DFT results

Q: What does r2SCAN give for the (11-20) surface of MgHfO3 (space group R3c)?
A: The ionization energy is 6.81 eV.

Task: estimate the r2SCAN+rVV10 result for the InLuS2(0001) surface (space group R-3m, rhombohedral).
Answer: ionization energy 4.76 eV